{"compound": "Cd2SrAs2", "space_group": "P-3m1", "system": "(10-11)-oriented surface, 10.2-Å-thick slab", "method": "HSE06@PBE", "conduction band minimum below the vacuum level [eV]": 2.94}
{"compound": "Bi2Sb2SeS3Te2", "system": "two-dimensional (2D) nanosheet", "method": "DFT-r2SCAN", "remark": "doubtful", "conduction band minimum below the vacuum level [eV]": 4.76}
{"compound": "magnesium germanium nitride", "space_group": "P3m1", "system": "(11-20)-oriented surface, 4.8-Å-thick slab", "method": "HSE06@PBE", "conduction band minimum below the vacuum level [eV]": 4.05}
{"compound": "TiCdBr6", "system": "two-dimensional (2D) nanosheet", "method": "AM05", "conduction band minimum below the vacuum level [eV]": 5.46}
{"compound": "bismuth(III) telluride", "system": "two-dimensional (2D) nanosheet", "method": "WC", "conduction band minimum below the vacuum level [eV]": 4.44}
{"compound": "PtCs2C2", "space_group": "P-3m1", "system": "(11-20)-oriented surface, 11.5-Å-thick slab", "method": "PW91", "conduction band minimum below the vacuum level [eV]": 1.30}
{"compound": "Ba2SnPbO6", "system": "(100) film, about 9 Å thick, with Se for the outermost O", "method": "HSEsol", "conduction band minimum below the vacuum level [eV]": 6.27}
{"compound": "corundum-type indium sesquioxide", "space_group": "R-3c", "system": "(0001)-oriented surface, 4.9-Å-thick slab", "method": "DFT-r2SCAN", "conduction band minimum below the vacuum level [eV]": 4.05, "measured": "In2O3 (Ia-3): electron affinity 4.5 eV"}